Computed values

Within r2SCAN+rVV10 with HSE06 band edges, Pm-3m Ca3SnO(110) on Pnna BiNbO4(110) (remark: this method missed its lab check) is found to have a conduction-band edge of Ca<sub>3</sub>SnO above that of BiNbO<sub>4</sub> of -0.61 eV.

Within r2SCAN, Nb4RuPt3 (Pmmm) is found to have a V<sub>zz</sub> at the Ru nucleus of 0.81 ×10²¹ V/m² and a quadrupole asymmetry parameter for ruthenium of 0.68.

Within r2SCAN+SOC, tetragonal CrCuGa<sub>2</sub>Rh<sub>4</sub> (P4/mmm) is found to have a m<sub>orb</sub>(Cr) for M ∥ a of 0.001 μB and a Cr orbital moment for magnetization along the c axis of 0.005 μB.

SiO<sub>2</sub>(001) (P4<sub>1</sub>2<sub>1</sub>2) covered by cubic TiC(100) was studied in r2SCAN+rVV10 (remark: this method failed a lab check: work of separation), where its work of separation W<sub>sep</sub> equals 0.60 J/m².

Within r2SCAN, the 193Ir Mössbauer spectrum of Ti2RhIr (Cmcm) is found to have an iridium quadrupole splitting Δ of -1.72 mm/s, a V<sub>zz</sub> at the Ir nucleus of -9.89 ×10²¹ V/m² and a quadrupole asymmetry parameter for iridium of 0.91.

Mn on Cd's site in Cd4Te3Se (Pmm2) (site 1a at 0 0 0, in the growth that favours it most) was studied in r2SCAN+rVV10 with HSE06 band edges (remark: further charges may be stable), where its defect formation energy at mid-gap equals 0.33 eV.

trigonal Mg<sub>2</sub>O<sub>3</sub>Zn (P-3m1) was studied in r2SCAN, where its polaronic binding energy of a hole equals 348 meV.

Within r2SCAN, the 193Ir Mössbauer resonance in tetragonal HfIrPt<sub>2</sub> (P4/mmm) is found to have an iridium quadrupole splitting Δ of -0.81 mm/s, a V<sub>zz</sub> at the Ir nucleus of -5.26 ×10²¹ V/m² and a quadrupole asymmetry parameter for iridium of 0.00.

Within HSE06+SOC, trigonal Ba<sub>3</sub>Bi<sub>2</sub>MgO<sub>9</sub> (P-3m1) is found to have a thermoelectric power of the undoped crystal parallel to the a axis at 600 K of -487 μV/K, a thermoelectric power of the undoped crystal parallel to the a axis at 900 K of -318 μV/K, a Seebeck coefficient S<sub>c</sub> of the undoped material at 600 K of -529 μV/K and a Seebeck coefficient S<sub>c</sub> of the undoped material at 900 K of -343 μV/K.

N-type carriers in jervisite (NaO<sub>6</sub>ScSi<sub>2</sub>) was studied in HSE06+SOC (remark: The electrons are so heavy that they may hop rather than move in bands, which the calculation assumes), where its Seebeck coefficient α for a doping density of 1e+18/cm³ at 900 K equals -840 μV/K, its Seebeck coefficient α for a doping density of 1e+19/cm³ at 900 K equals -642 μV/K, its Seebeck coefficient α for a doping density of 1e+20/cm³ at 900 K equals -443 μV/K and its Seebeck coefficient α for a doping density of 1e+21/cm³ at 900 K equals -243 μV/K.

Within r2SCAN, triclinic AsO<sub>3</sub>Sr (P1) is found to have an rms displacement of O along the a axis at 298 K of 0.148 Å, a root mean square displacement (RMSD) of O along the crystallographic b axis at 298 K of 0.140 Å and a root-mean-square displacement of oxygen along the c axis at 298 K of 0.117 Å.

chalcopyrite-type P<sub>2</sub>SnZn was studied in MS2, where its formation enthalpy equals -0.17 eV/atom. Experiment gives it a formation enthalpy of -86.6 kJ/mol.

Within r2SCAN+SOC, holes in Ba2WO5 (Pnma) (remark: The holes are so heavy that they may hop rather than move in bands, which the calculation assumes) is found to have a max. power factor/τ (T = 300 K) of 11 ×10¹⁰ W/(m K² s).

Interstitial Nb (Nb<sub>i</sub>) in zeta-Nb<sub>2</sub>O<sub>5</sub> was studied in r2SCAN with HSE06 band edges (remark: further charges may be stable), where its ZPL (h⁺ capture at q = +4) equals 3.25 eV, its Franck-Condon shift d<sub>FC</sub> for capture of a hole by a center of charge +4 equals 1.13 eV, its mean phonon energy ħω for hole capture at q = +4 equals 66 meV, its lower bound on the Huang–Rhys factor S for hole capture in charge state +4 equals 17.0, its classical barrier for nonradiative hole capture in charge state +4 equals 1.00 eV and its PL peak position for radiative hole capture by the +4 charge state equals 2.12 eV.

Within r2SCAN+rVV10 with HSE06 band edges, cubic InAs(100) covered by tetragonal CuAlTe<sub>2</sub>(001), lattice match 2 (remark: not checked against measurements) is found to have a valence-band edge of CuAlTe<sub>2</sub> above that of InAs of 0.23 eV.

Within r2SCAN, tetragonal GeIrRhTi (I-4m2) is found to have a V<sub>zz</sub> at the Ir nucleus of -0.12 ×10²¹ V/m², a quadrupole asymmetry parameter for iridium of 0.00, an absolute value of eQV_zz/h at the iridium nucleus of 2.29 MHz and a highest NQR transition frequency for Ir of 1.15 MHz.

A C-for-O substitution (CO) in orthorhombic BaO<sub>7</sub>Te<sub>2</sub>Zn (Ama2) (site 4b at 0.25 0.48 0.97, in the growth that favours it most) was studied in r2SCAN with HSE06 band edges (remark: further charges may be stable), where its E<sub>form</sub> at the VBM (q = +3) equals -0.39 eV, its E<sub>form</sub> at the VBM (q = +2) equals 1.07 eV and its E<sub>form</sub> at the VBM (q = +1) equals 3.62 eV.

Within r2SCAN with HSE06 band edges, a vacant F site (VF) in tetragonal FLaO (in the growth that favours it most) (remark: further charges may be stable) is found to have a defect formation energy at mid-gap of -0.67 eV.

Within r2SCAN, the V 2p XPS peak of orthorhombic CaO<sub>5</sub>V<sub>2</sub> (Pmmn) (reference: vanadium, in space group 229) is found to have a binding energy relative to the valence band maximum of 514.08 eV, a BE shift of 1.98 eV and a screening contribution to the core-level shift of 0.50 eV.

monoclinic Br<sub>2</sub>IMnNa (P2<sub>1</sub>/m) was studied in r2SCAN+U+rVV10, where its effective mass of electrons equals 1.80 m_0.

Within r2SCAN+U, trigonal CoF<sub>3</sub> (P3<sub>1</sub>21) is found to have an E(VB) − E(VB−1) in the spin channel of the valence-band maximum of 0.00 eV.

Within r2SCAN+SOC, NiRuPt2 (Pmmm) is found to have a magneto-crystalline anisotropy energy density K<sub>MCA</sub> of 2.67 MJ/m³ and a MCA energy of 0.46 meV per magnetic atom.

Within r2SCAN with HSE06 band edges, a vacant vanadium site (Va<sub>V</sub>) in orthorhombic Ba<sub>2</sub>N<sub>3</sub>V (Cmce) (in the growth that favours it most) (remark: further charges may be stable) is found to have an E<sub>form</sub> at the VBM (q = -1) of 4.86 eV.

Y2ScC2 (C2/m) was studied in r2SCAN, where its calculated energy band gap equals 0.29 eV.

Within r2SCAN+SOC, Ta3Mo2Fe (P4/mmm) is found to have a Mo orbital moment for magnetization along the c axis of 0.008 μB and a m<sub>orb</sub>(Mo) for M ∥ a of 0.008 μB.

Interstitial vanadium in monoclinic O<sub>8</sub>V<sub>2</sub>W (Cm) was studied in r2SCAN with HSE06 band edges (remark: further charges may be stable), where its trap depth E<sub>c</sub> − E<sub>t</sub> (5+/4+) equals 0.47 eV.

tetragonal AuRuZn (P4/nmm) was studied in r2SCAN, where its absolute value of eQV_zz/h at the gold nucleus equals 115 MHz and its highest NQR transition frequency for Au equals 57.6 MHz.

The 193Ir Mössbauer spectrum of ErIrGe2 (Immm, #71) was studied in r2SCAN, where its iridium quadrupole splitting Δ equals -2.47 mm/s, its V<sub>zz</sub> at the Ir nucleus equals -14.9 ×10²¹ V/m² and its quadrupole asymmetry parameter for iridium equals 0.70.

Within r2SCAN, the 193Ir Mössbauer resonance in hexagonal IrSn (P6/mmm) is found to have an iridium quadrupole splitting Δ of 3.08 mm/s, a V<sub>zz</sub> at the Ir nucleus of 17.9 ×10²¹ V/m² and a quadrupole asymmetry parameter for iridium of 0.85.

The 193Ir Mössbauer resonance in orthorhombic Ba<sub>2</sub>IrRhSn<sub>4</sub> (Amm2) was studied in r2SCAN, where its iridium quadrupole splitting Δ equals -2.01 mm/s, its V<sub>zz</sub> at the Ir nucleus equals -11.4 ×10²¹ V/m² and its quadrupole asymmetry parameter for iridium equals 0.95.

Within HSE06+SOC, n-type carriers in rhombohedral Ag<sub>3</sub>SSe<sub>3</sub>V (R3m) (remark: The electrons are so heavy that they may hop rather than move in bands, which the calculation assumes) is found to have a Seebeck coefficient α for a doping density of 1e+18/cm³ at 900 K of -837 μV/K, a Seebeck coefficient α for a doping density of 1e+19/cm³ at 900 K of -672 μV/K, a Seebeck coefficient α for a doping density of 1e+20/cm³ at 900 K of -474 μV/K and a Seebeck coefficient α for a doping density of 1e+21/cm³ at 900 K of -275 μV/K.

triclinic Br<sub>7</sub>Fe<sub>2</sub>Rb<sub>2</sub> (P1) was studied in HSE06, where its calculated energy band gap equals 1.58 eV.